Computed values

Y2ScAg [P4/mmm], (110) surface, 4.9 Å film / HISS / calculated electronic band gap: 0.00 eV
AuMn3Ta2 [P6_3/mmc] / MACE-MPA-0 (machine-learned potential) / ΔH_f: -0.05 eV per atom
Sb4O2S2TeSe [Cm] / rev-vdW-DF2 (remark: doubtful) / hole eff. mass (directional harmonic avg.): 0.445 m_e
ZrTl2Br6, (001) thin film, about 12 Å thick (on the ordered crystal's own axes), with Cl for the outermost Br / PBEsol / ionization potential: 6.56 eV
CoMn2V [Fm-3m], (110)-oriented surface, 6.0 Å film / PBEsol+DMFT / largest screened d-shell local moment in the paramagnetic phase: 3.092 Bohr magnetons / maximum instantaneous local moment of a d shell: 3.384 Bohr magnetons
Cs3RbPb4Br12 [Im-3m] / PET-OMAD-S (machine-learned potential) / volume per atom: 40.5 Å³/atom
CrW2TeO12 [P1], neutral interstitial O, 32-atom cell / BEEF-vdW / net magnetic moment of the simulation cell (spin only): 2 Bohr magnetons / largest atomic spin magnetic moment: 0.851 Bohr magnetons
RhCs4O4 [I4/m], (100)-oriented surface, 12.9 Å film / HSE06 (remark: not the ground state; doubtful: two programs disagree under PBEsol) / magnetization M: 0.33 μB/atom
La8Si7Ge [Cm] / r2SCAN / volume per atom: 26.0 Å³/atom
W2Ta5 [R-3m], (0001)-oriented surface, 19.5 Å film / HSE06 / work function: 3.65 eV
Al3Y2Si2 [C2/m], (100)-oriented surface, 19.8 Å film / HSE06 / electronic density of states near the Fermi level (within about 0.2 eV): 0.348 states/eV per atom
gittinsite (ZrCaSi2O7), Ge at the Si position, 1 in 6 / PBEsol / substitutional energy: 3.49 eV
CdLiCsTe2 [I-4m2], (100)-oriented surface, 9.2 Å film / N12-SX / calculated lowest direct band-gap energy E_dir: 2.629 eV
MgCd2HgTe4 [P3m1] / HSE06 / ΔH_f: -0.62 eV per atom
Ti2Pd3 [C2/m], In substituting for Ti, 1 in 12 / vdW-DF2 / electronic density of states near the Fermi level (within about 0.4 eV): 0.862 states/eV per atom
Al2AuTi3 [P4/mmm], neutral Ti-on-Au antisite defect, 24-atom cell / PBEsol / electronic density of states near the Fermi level (within about 0.4 eV): 1.035 states/eV per atom
AuMgF5 [P-1], neutral Au-on-Mg antisite defect, 28-atom cell / r2SCAN / mean radial shift ⟨Δr⟩ of the defect's first neighbours (negative if inward): 0.208 angstrom / maximum host-atom displacement: 0.436 angstrom
PtHf2TiSe8 [P2/m] / HSE06+D3(BJ) / calculated electronic band gap: 0.55 eV
AlZn2Rh3 [Cmmm] / PBEsol / ΔH_f: -0.66 eV per atom
ordered In0.75Ga0.25P0.75Sb0.25 [Amm2], (010)-oriented surface, 12.5 Å film / r2SCAN / EA: 4.21 eV
Al3CuNi, (11-20) thin film, about 8 Å thick, with Co for the outermost Al / HSE06 (remark: doubtful: the result may owe much to the strain of another method's geometry) / electronic density of states near the Fermi level (within about 0.2 eV): 0.243 states/eV per atom / spin polarization near E_F: 7.63 % / largest atomic spin magnetic moment: 1.860 Bohr magnetons
AlZrMg14 [Amm2] / PBEsol / electronic density of states near the Fermi level (within about 0.4 eV): 0.494 states/eV per atom
Al3In4As2Sb5 [Cm], Pb at the In position (site 3 of 4), 1 in 12 / rMS-RPBEl (remark: doubtful) / net magnetic moment of the simulation cell (spin only): 0.378 Bohr magnetons / largest atomic spin magnetic moment: 0.037 Bohr magnetons
NiPt2Ti3Si3 [P3m1], Ag at the Pt position (site 1 of 2), 1 in 8 / r2SCAN / a-axis lattice constant: 4.082 angstrom / unit-cell parameter c: 10.02 angstrom / average of the 8 shortest interatomic distances from the doping site: 2.564 angstrom / volumetric strain based on volume per atom: 0.396 %